Simulation summary

AlTiN$_2$ (space group I4$_1$/amd, tetragonal), V_Al–B complex, B with 3 NN N, one host atom moved: Ti_Ti → Ti_Al | r2SCAN | lowest of the three local vibrational mode energies of B (host atoms fixed): 76 meV | B vibrational energy ħω (middle of three modes, frozen host lattice): 100 meV | highest of the three localised-mode energies of boron (frozen host): 106 meV